Task: estimate the r²SCAN result for TiRu4Ga5 in Cmmm.
Answer: volume 14 Å³ per atom